DFT results

formula; symmetry; system; theory; remark; workfunction [eV]
orthorhombic Mg2Si(001); Pnma; 12.0 Å film; r²SCAN; -; 3.5
tetragonal Pt2FeTa(100); I4/mmm; 3.8 Å film; HISS; doubtful; 4.9
tetragonal AgNiPt4(110); P4/mmm; 7.8 Å film; LDA; -; 5.5
rhombohedral Al4PtCo2Ru(11-20); R-3m; 6.2 Å film; PBEsol; -; 4.9
tetragonal Al2CuAg3(110); P4mm; 8.6 Å film; LDA; -; 4.6
Ba2RhPdGa; P4/nmm; (101) surface, 8.5 Å film; vdW-DF2; -; 2.2
TaWO4; Pmn21; (100) surface, 8.3 Å film; PBEsol; doubtful: this method may have relaxed the cell to another structure than the given one; 3.5
Y5RhPd4; P4/mmm; (101) surface, 10.1 Å film; r2SCAN+rVV10; -; 3.6
TaAu2Cu; P4mm; (110) surface, 4.1 Å film; MS-PBEl; doubtful; 4.4
Rh2BaGeP; -; (100)-cut slab, about 8 Å thick, with Ru for the outermost Rh; GAM; -; 3.9
tetragonal PtCo2Si2(100); P4/mbm; 16.5 Å film; r2SCAN-L; doubtful: a missing or small moment may come from starting with too little spin, or none; 4.8
orthorhombic NiPt5(010); Cmmm; 5.8 Å film; r²SCAN; -; 5.6